Calculated properties

crystal	space group	case	functional	remark	result
hexagonal TaN	No. 187	(10-10) cleavage through a layer of substitutional Pd on Ta sites, WC-type lattice, Pd density 2.95 nm⁻² or 1 in 4 primitive plane cells, charge-neutral cell, cut between atomic layers 1.70 Å apart, exposing N on one side and Ta on the other	RPBE on rescaled r2SCAN geometries	not checked against measurements; may be of another magnetic state	change in the work of rigid separation from the pure host value, per palladium atom -3.96 eV; ideal cleavage strength (rigid separation, estimated at the opening where the r2SCAN stress peaks) 36.8 GPa; relative change in peak traction compared with the pure crystal, estimated at the r2SCAN peak opening -33.5 %
SiH3-SiH3 silicon cluster model with its Si-Si bond oxidized by HO2⁻ in aqueous solution	-	stepwise oxidation, etchant concentration 1 mol/L, no extra explicit H2O	ωB97M-V/SMD//B3LYP-D4	this method missed its lab check; with so few waters the barrier may be far off	largest free energy barrier at 25 °C measured from the reactants or any preceding minimum 30.2 kJ mol⁻¹; base-10 logarithm of the per-bond Eyring rate in s⁻¹ at 25 °C and an etchant concentration of 1 mol L⁻¹ 7.5; base-10 logarithm of the second-order rate constant per bond in L/(mol·s) from the Eyring equation at 25 °C and infinite dilution 7.5
amorphous mixed oxide of indium, gallium and zinc in the atomic proportions 3:1:1	-	O atom (bonded to 3 In and 1 Zn; 2.76 Å from the defect) at an O vacancy (charge +2; the missing O was bonded to 3 In; nearest metals In at 2.2 Å, In at 2.5 Å, In at 3.1 Å, Ga at 3.5 Å and In at 3.5 Å)	DFT (r2SCAN)	not checked against measurements; a learned potential made the glass; without the cell's charged background, about 0.2 eV higher per unit of positive charge; with the core hole its sign may differ	initial-state O 1s core-level binding energy shift relative to the O average in the defect-free film 0.10 eV; defect-induced initial-state shift in the O 1s binding energy of the same atom 0.20 eV
WCl5 adsorbed on fluorinated wurtzite ZnO(10-10), with 11.9 F per nm²	-	coverage 0.75 per nm², reacted: split into WOCl4 (with O from the surface, on Zn) and Cl (on Zn), 1 W-Cl bond opened	rev-vdW-DF2//r2SCAN+rVV10	not checked against measurements; the surface is metastable, as it has a lower form; other products may be lower	energy of reactive adsorption from the gas phase, negative for exothermic adsorption -1.69 eV
amorphous Ga-Zn mixed oxide with a molar Ga-to-Zn ratio of 1:2	-	H on metal at an O vacancy holding two H (charge +2)	LAK on r2SCAN geometries	such values missed their lab check, which had only other elements; a learned potential made the glass; some sites include a lasting rearrangement of the glass	²H nuclear quadrupole coupling constant C_Q (mean absolute value, 7 sites) 0.061 MHz; min abs(C_Q) for ²H over 7 sites 0.031 MHz; ²H quadrupole coupling e²qQ/h (C_Q), largest magnitude among 7 sites 0.085 MHz; spread (1 s.d.) in the absolute value of the nuclear quadrupole coupling constant C_Q of ²H among 7 sites 0.018 MHz
Q³ α-cristobalite SiO2(101) surface (4.9 SiOH nm⁻²)	-	band of the antisymmetric Si-C stretch of CH3 bonded to Si (mixed with the rock of CH3 bonded to Si; skeletal bend at Si bonded to two C, N and O; one mode per cell) at the reacting site after the step O-H* + SiMe2(NMe2)2 → O-SiMe2(NMe2)* + HNMe2, cell area 1.6 nm²	r2SCAN+rVV10	the product may have lower forms	participation of the named motion in the band 56 %
a free-standing (011) film of 8 cation layers cut from antipolar orthorhombic (Pbca) Hf0.5Zr0.5O2	-	indexed on a 10.0 × 5.2 × 5.1 Å cell, Hf and Zr in alternate planes, with 6 H2O taken up on each face per 73 Å² cell	r2SCAN+rVV10	not checked against measurements; some molecules are loosely bound and turn easily; sensitive to the arrangement of H	CN_eff (cation layer 1 from the higher-E_vac side) 6.3; CN_eff (cation layer 2 from the higher-E_vac side) 6.8; CN_eff (cation layer 3 from the higher-E_vac side) 6.8; CN_eff (cation layer 4 from the higher-E_vac side) 6.9; CN_eff (cation layer 5 from the higher-E_vac side) 6.9; CN_eff (cation layer 6 from the higher-E_vac side) 6.8
reaction Cu(P(CH3)3)(acac)* → Cu(acac)* + P(CH3)3* on Al-terminated θ-CuAl2(001) precovered with 2.7 CH3CH(CH2)CH3 per nm²	-	1.83 nm² cell, acac: acetylacetonate	optB88-vdW//rev-vdW-DF2	the same calculation in rev-vdW-DF2 missed its lab check on clean surfaces' barriers; the surface itself rearranges; a bond is so stretched that an adsorbate may be little more than its pieces; the layer rearranges into a higher form than its reference, and a lower one may exist; an adsorbed state may be short-lived; it may split as it lands; the saddle has no imaginary mode on a rigid slab; the search may have missed a lower arrangement of the layer; further bonds break past the saddle	activation barrier relative to the adsorbed reactant 0.87 eV
dissociation of adsorbed Si2Cl6 into 2 adsorbed SiCl3 on the Si-terminated Mo3Si(110) surface precovered with 8.9 Si per nm²	-	surface cell area 1.35 nm²	harmonic transition-state theory on RPBE//rev-vdW-DF2	the path may rise further; only an estimate, as no saddle converged; may be too fast, as any rise to the separated fragments isn't counted	log10 of the reactive sticking coefficient at 300 °C -17.9
elementary step N2O* → N2* + O* on CH2CHCH2-covered Mo(110) with 2.7 preadsorbed CH2CHCH2 per nm²	-	surface cell area 1.12 nm²	harmonic transition-state theory on r2SCAN+rVV10//rev-vdW-DF2	the same calculation in rev-vdW-DF2 missed its lab check on clean surfaces' barriers	log10(k_rev/s⁻¹) at 300 °C, per site at unit coverages -16.4; base-10 logarithm of the reaction probability per incident gas molecule at 300 °C, if not blocked by the layer 0.0
amorphous mixed oxide of indium, gallium and zinc in the atomic proportions 1:4:1	-	O atom (bonded to 3 Ga; to 3 Ga and 1 Zn without the defect; 3.55 Å from the defect) at an O vacancy holding one H (charge +1; as H on metal; the missing O was bonded to 1 In, 1 Ga and 2 Zn; nearest metals Zn at 1.9 Å, Zn at 1.9 Å, In at 2.2 Å, Ga at 2.5 Å and Ga at 3.6 Å)	DFT (r2SCAN)	not checked against measurements; a learned potential made the glass; without the cell's charged background, about 0.2 eV higher per unit of positive charge; with the core hole its sign may differ	initial-state O 1s core-level binding energy shift relative to the O average in the defect-free film -0.20 eV; defect-induced initial-state shift in the O 1s binding energy of the same atom -0.54 eV
otherwise clean GaSb(110) surface	-	reaction PH3(g) + CH3* → PH2* + CH4(g) (exchange with a surface group; the molecule's H atom bonds to the surface group's C atom, and the rest of the molecule stays on the surface) at a surface Ga atom, next to an H-covered Sb atom, in-plane cell area 1.58 nm²	transition-state theory on ωB97M-V//r2SCAN+rVV10	not checked against measurements	log10 of the gas-surface reaction rate in s⁻¹ per free site at a reactant gas pressure of 1 Torr and 400 °C -3.4; log10 of the gas-surface reaction rate in s⁻¹ per free site at a reactant gas pressure of 1 Torr and 550 °C -2.5; log10 of the gas-surface reaction rate in s⁻¹ per free site at a reactant gas pressure of 1 Torr and 700 °C -1.8; log10 of the rate constant in s⁻¹ from the adsorbed state at 400 °C 1.1; log10 of the rate constant in s⁻¹ from the adsorbed state at 550 °C 3.0; log10 of the rate constant in s⁻¹ from the adsorbed state at 700 °C 4.4